Computed values

amorphous HfO₂ with 6.7 OH/nm², reaction O-H* + HfCl4 → O-HfCl3* + HCl at a full inhibitor layer of trimethoxy(phenyl)silane (bound by SiPh(OMe)3 + H* → SiC8H11O2* + CH4O; 2.5 per nm²), A = 1.19 nm² per cell by r2SCAN+rVV10 (remark: not checked against measurements; an unconfirmed saddle; one patch of a glass that a learned potential made; other bonds change too) → saddle-point energy relative to the isolated reactants 0.39 eV, activation barrier relative to the adsorbed state 1.38 eV, shift of the transition-state energy by the inhibitor, inhibited less uninhibited surface, each at its best site 2.03 eV
bare Ru(0001) slab, C atom (in C8H10O2Ru; bonded to O and Ru, and to 3 Ru of the surface; one of 2 alike) of the adsorbed product of the step Ru(dmbd)(CO)3 → Ru(dmbd)(CO)2* + CO* (dmbd = 2,3-dimethylbutadiene), surface coverage 0.99 nm⁻² by RPBE ΔSCF on r2SCAN+rVV10 geometries (remark: not checked against measurements; the product may have lower forms) → C 1s core-level shift (work function of the adsorbate-free surface added) with respect to C bound to O and Ru in gaseous Ru(dmbd)(CO)₃ -2.65 eV
Si(110) surface with all other sites capped by H, band of the Si-H stretch of SiH2 bonded to Ge and Si (2 modes per cell) at the reacting site after the step Si2H6(g) → Si2H5* + H* (at two bonded surface atoms (bare Ge and bare Ge)), in-plane cell area of 1.3 nm² by PBEsol (remark: not checked against measurements; the product may have lower forms; rough, from few k-points) → per-cell infrared absorption intensity summed over x and y in the surface plane 130 km/mol
the reaction H2* → 2 H* on Ir(111) precovered with 15.5 Zn per nm², 1.03 nm² cell by optB88-vdW//rev-vdW-DF2 (remark: the same calculation in rev-vdW-DF2 missed its lab check on clean surfaces' barriers; only an estimate, as no saddle converged; the clean surface's value is doubtful; it binds differently on the clean surface) → transition-state energy relative to that on the clean surface, both referenced to the gas phase 1.48 eV
gallium arsenide in F4̄3m, cubic, antiphase boundary on (110), after a lateral shift from the ideal structure, 2% in-plane biaxial compressive strain by HSE06 on r2SCAN geometries (remark: not checked against measurements) → planar fault energy 528 mJ/m²
zinc-blende indium phosphide in F4̄3m, cubic, substitutional Bi on the P site (Bi_P), neutral charge state, defect density 1×10²⁰ cm⁻³ by r2SCAN + T-matrix and Boltzmann transport (remark: this method missed its lab check) → average phonon-defect scattering rate at 0.5 THz due to the mass difference only 0.14 ns⁻¹, average phonon-defect scattering rate at 1 THz due to the mass difference only 4.8 ns⁻¹, average phonon-defect scattering rate at 1.5 THz due to the mass difference only 81 ns⁻¹, average phonon-defect scattering rate at 2 THz due to the mass difference only 25 ns⁻¹, average phonon-defect scattering rate at 3 THz due to the mass difference only 15 ns⁻¹
SiC in F-43m, in shear on (111) along [-1-12], other stresses relaxed by r²SCAN → bond distance r_Si–C (bond with the largest elongation, shear strain 17.5%) 1.923 Å, bond distance r_Si–C (bond with the largest elongation, shear strain 21%) 1.944 Å, bond distance r_Si–C (bond with the largest elongation, shear strain 24.5%) 1.972 Å, bond distance r_Si–C (bond with the largest elongation, shear strain 28%) 2.010 Å, bond distance r_Si–C (bond with the largest elongation, shear strain 30.4%) 2.050 Å, bond distance r_Si–C (bond with the largest elongation, shear strain 31.5%) 2.067 Å
Ti–O bond cleavage in Ti(OH)₂F-OTi(OH)₃ (a cluster model of TiO₂) by HF together with H₃O⁺ in aqueous solution, 3 additional explicit water molecules, 1 M preassociated etchant, incoming ligand binds to the metal first by ωB97M-V/C-PCM//B3LYP-D4 (remark: this method missed its lab check; the change with temperature is unreliable; the metal has fewer neighbors than in many solids, so may react far more easily than its film; the metal may hold too few waters; ωB97M-V's barriers on metals are below measured ones; forms with a further bridge, which can be much lower, were left out) → log10 of the Eyring rate constant per bond (s⁻¹) at 80 °C and 1 M preassociated etchant 2.5
GaHBr + Br⁺ + 2e⁻ channel in the electron ionization of gas-phase GaHBr₂ by CCSD(T)//ωB97X-D3(BJ) (remark: not checked against measurements) → thermodynamic threshold (T = 0 K) 15.41 eV
CH₃CNCH₃ on Co/Si-terminated CoSi₂(110) by rev-vdW-DF2 (remark: this method missed its lab check) → formation energy E_f with respect to gaseous CH₄, NH₃ and H₂ 1.94 eV
amorphous HfO2 on monolayer WSe2, Hf atom (bonded to 1 F at 1.91 Å and 7 O at 2.06 to 2.66 Å; bonded to the added F; 2.7 Å into the amorphous HfO2 from the interface) at an O dangling bond (backed by one Hf) with F in place of the O (charge 0; 1.3 Å into the amorphous HfO2 from the interface) in a stack by HSE06 on HSE06+D3(BJ) geometries (remark: one small model of the interface) → IAO partial charge on Hf in the ground state 1.64 e
In-Ga-Zn oxide (amorphous, 4:2:3 metal atomic ratio), O atom (neighbours In at 2.11 Å (which has 5 O), In at 2.14 Å (6 O), In at 2.18 Å (5 O); 2.56 Å from the defect) at an O vacancy (charge +2; the missing O was bonded to 1 In, 2 Ga and 1 Zn; nearest metals In at 2.2 Å, Ga at 2.2 Å, Ga at 2.4 Å, Zn at 3.1 Å and Ga at 3.2 Å), spectral broadening 1 eV, measured ZnO peak used as the energy calibration standard by r2SCAN with half a core hole (remark: such values missed their lab check; a learned potential made the glass; the structure isn't a minimum in HSE06) → oxygen K-edge XAS onset (0.25 Mb cross-section threshold) 531.21 eV, normalized first moment of the O K-edge XAS spectrum over 528–548 eV 537.99 eV, O K-edge XANES peak energy (peak 1 of 2) 533.1 eV, position of the 2nd of 2 oxygen K-edge absorption peaks 538.0 eV
pyrrole adsorbed on Mo(110), with half a layer of O in threefold hollows (2×1), coverage 0.89 × 10¹⁴ cm⁻², molecular state by r2SCAN+rVV10 → substrate deformation energy E_def,sub 0.13 eV, E(adsorbate in adsorbed geometry) − E(relaxed free adsorbate) 0.12 eV, interaction energy between the deformed adsorbate and the deformed surface -1.30 eV, nonlocal dispersion contribution to the adsorption energy -0.47 eV
methylated amorphous SiO₂ as a model for SiOCH, with 2.8 Si–CH₃ nm⁻² and 1.4 OH nm⁻², reaction [C4H11NSi]H* + RuO4 → [C4H11NSi]ORuO2(OH)* at a full inhibitor layer of bis(dimethylamino)dimethylsilane (bound by SiMe2(NMe2)2 + H* → SiC4H12N* + C2H7N; 0.7 per nm²), A = 1.45 nm² per cell by r2SCAN+rVV10 (remark: one patch of a glass that a learned potential made; the slab may have a lower form) → reacting H-O distance at the transition state 1.27 Å, reacting C-O distance at the transition state 2.93 Å, reacting C-H distance at the transition state 1.33 Å
a bilayer of GaSe-type In2SSe (Se-In-In-S from the bottom) on InSe in AbbA BccB stacking, sites lettered from the bottom, anions in capitals, strained to a common lattice by optB86b-vdW (remark: not checked against measurements) → VB edge position relative to E_vac on the upper side -6.104 eV, conduction band minimum relative to the top vacuum level -5.030 eV
pair of neutral C and Ti atoms in vacuum, lowest unrestricted SCF solution located by scalar-relativistic r2SCAN (remark: spin-contaminated, so the true ground state's may differ) → 2M_S at R = 0.125 Å 0.00, 2M_S at R = 0.15 Å 0.00, 2M_S at R = 0.2 Å 0.00, 2M_S at R = 0.25 Å 0.00, 2M_S at R = 0.3 Å 0.00, 2M_S at R = 0.35 Å 0.00